| Formula | Space group | Case | Functional | Remark | Result |
|---|---|---|---|---|---|
| CdPbSeTe(11-20) | R3m | 4.3 Å slab | PBEsol | - | electron affinity (EA) 3.62 eV |
| Mg2Zn2SnSiO8 | Imm2 | - | rigid-ion Morse (force field) | - | S-wave velocity of the polycrystalline material 3.216 km/s; ΘD (elastic) 489.2 K |
| InScN2(110) | P4/mmm | 9.2 Å slab | r2SCAN+D3(BJ)-ATM | - | surface formation energy 1.29 J m⁻² |
| Ba2N(10-11) | R-3m | 10.1 Å slab | PBEsol | - | surface formation energy 0.30 J m⁻² |
| AlB2-type VB2 | - | Va_V⁰ center, in the boron-rich limit, using a cell of 24 atoms | SCAN | doubtful: it includes the strain energy of another functional's geometry | formation enthalpy 0.27 eV |
| MnCdCl4 | C2/m | 2D sheet, number of layers: 2 | rev-vdW-DF2 | - | electron affinity (EA) 4.70 eV |
| AlGaSbAs | R3m | - | PBEsol | - | computed smallest direct gap 0.384 eV |
| Hg2Cd4S3Se3 | P1 | Va_Cd⁰ center (site 4 of 4), supercell of 24 atoms | SCAN | - | computed largest energy gap near the Fermi level 0.662 eV; computed electronic gap between occupied and empty levels 0.000 eV |